## a 5-layer stack of BN in Ab Ca Ab Bc Ca stacking, sites lettered from the bottom, anions in capitals
rev-vdW-DF2 with spin-orbit coupling results
remark: not checked against measurements
energy of the conduction band bottom at M with the top-side vacuum level set to zero: -1.598 eV
layer-projected weight of the conduction band minimum (CBM) on layer 1 from the bottom: 1 %
layer-projected weight of the conduction band minimum (CBM) on layer 2 from the bottom: 5 %
layer-projected weight of the conduction band minimum (CBM) on layer 3 from the bottom: 20 %
layer-projected weight of the conduction band minimum (CBM) on layer 4 from the bottom: 40 %
layer-projected weight of the conduction band minimum (CBM) on layer 5 from the bottom: 34 %